Computed values

* CsTl2FeCl5 in No. 140: r2SCAN+U+rVV10 magnetic moment per atom 0.00 μ_B/atom